Calculated properties

gaseous Rh(thd), name: (2,2,6,6-tetramethyl-3,5-heptanedionato)rhodium; G0W0@ωB97X-D3(BJ)//ωB97X-D3(BJ) (remark: not checked against measurements; a ground state's spin is unsure; spin-contaminated); EB of occupied level 1 (numbered from the HOMO, degenerate levels grouped): 7.2 eV; EB of occupied level 2 (numbered from the HOMO, degenerate levels grouped): 7.5 eV; EB of occupied level 3 (numbered from the HOMO, degenerate levels grouped): 8.1 eV; EB of occupied level 4 (numbered from the HOMO, degenerate levels grouped): 8.7 eV; EB of occupied level 5 (numbered from the HOMO, degenerate levels grouped): 10.1 eV; EB of occupied level 6 (numbered from the HOMO, degenerate levels grouped): 10.7 eV